When orthorhombic TiAl5 (space group Amm2) is calculated with SCAN, the volume is 16.0 Å³ per atom.

When monoclinic YScAu2Ga2 (space group C2/m) is calculated with PET-MAD-S 1.6 (machine-learned potential), the volume is 19.4 Å³ per atom.

We ran optB88-vdW on tetragonal FeMn4 (space group I4/m) (remark: not the ground state; doubtful) and found that its computed band gap is 0.00 eV.

When Mg2Hg3SeTe4 (space group R3m) is calculated with r2SCANh, the volume is 33.3 Å³ per atom.